Calculated properties

dmap adsorbed on Al/Ni-terminated NiAl(110) precovered with 6.4 O per nm², 0.94 nm² cell, dmap: 1-dimethylamino-2-propoxide; rev-vdW-DF2 (remark: the search may have missed a lower arrangement of the layer); net Bader charge on the adsorbate: -0.84 e; work function change on adsorption: -1.81 eV; highest harmonic wavenumber of the adsorbate: 3055 cm-1
SiH₃Cl adsorbed on Co/Si-terminated CoSi(100) precovered with 1.3 iPr-amd per nm², 1.56 nm² cell, iPr-amd: N,N'-diisopropylacetamidinate; rev-vdW-DF2 (remark: it may split as it lands); net Bader charge on the adsorbate: -0.29 e; work function change on adsorption: 0.13 eV; highest harmonic wavenumber of the adsorbate: 2094 cm-1
SiH₂I(ads) on Si-terminated t-WSi₂(112) (Cl precoverage = 8.0 nm⁻²), in-plane cell area 1.24 nm²; rev-vdW-DF2 (remark: the surface itself rearranges; the layer rearranges into a higher form than its reference, and a lower one may exist; the layer has a lower arrangement that the search missed; may include a further rebuilding of the surface); net Bader charge on the adsorbate: 0.13 e; work function change on adsorption: -0.21 eV; highest harmonic wavenumber of the adsorbate: 2164 cm-1
MeOH adsorbed on fluorinated bixbyite In2O3(111), with 10.1 F per nm², adsorbed without dissociation, 0.56/nm²; r²SCAN+rVV10 (remark: one of several forms of this termination); net Bader charge on the adsorbate: 0.09 e; vacuum level shift on adsorption: -0.38 eV
CH₂C(CH)CH₂ adsorbed on RuAl(110) exposing both Al and Ru atoms; rev-vdW-DF2; net Bader charge on the adsorbate: -1.02 e; work function change on adsorption (one adsorbate per 1.01 nm²): -0.45 eV; highest harmonic wavenumber of the adsorbate: 3089 cm-1
OH* on Mo(321) at an acac precoverage of 1.8 nm⁻², 1.67 nm² cell, acac: acetylacetonate; rev-vdW-DF2 (remark: the layer has a lower arrangement that the search missed); net Bader charge on the adsorbate: -0.62 e; work function change on adsorption: -0.01 eV; highest harmonic wavenumber of the adsorbate: 3627 cm-1
Si2H6 adsorbed on bare monoclinic HfO2(001), coverage 0.95 per nm², intact; r²SCAN+rVV10 (remark: the surface is metastable, as it has a lower form; at best metastable, as a reacted form is lower in r2SCAN+rVV10; a bond of the surface opens; some Bader basins are ill defined); net Bader charge on the adsorbate: 0.24 e
HCOO adsorbed on Ru(0001) precovered with 11.8 F per nm², 1.02 nm² cell; rev-vdW-DF2; net Bader charge on the adsorbate: -0.37 e; work function change on adsorption: -0.50 eV; highest harmonic wavenumber of the adsorbate: 3021 cm-1
NiCp(NO) adsorbed on Si-terminated NiSi2(111) precovered with 2.6 N(CH3)2 per nm², 1.15 nm² cell; rev-vdW-DF2; net Bader charge on the adsorbate: -1.77 e; work function change on adsorption: 0.13 eV; highest harmonic wavenumber of the adsorbate: 3161 cm-1
CF₃C(O)O/Ir(100) adsorption system; rev-vdW-DF2; net Bader charge on the adsorbate: -0.53 e; work function change on adsorption (one adsorbate per 1.19 nm²): 0.09 eV; highest harmonic wavenumber of the adsorbate: 1535 cm-1
BCl₃ on clean Ni(100), adsorbed without dissociation, 1.04/nm²; r²SCAN+rVV10 (remark: at best metastable, as a reacted form is lower in r2SCAN+rVV10); net Bader charge on the adsorbate: -0.58 e; work function change on adsorption: -0.30 eV; magnitude of the adsorbate's Hirshfeld spin moment: 0.04 μB
SiMe4 adsorbed on bare Cu(100), adsorbed without dissociation, 0.99/nm²; r²SCAN+rVV10; net Bader charge on the adsorbate: -0.04 e; work function change on adsorption: -0.41 eV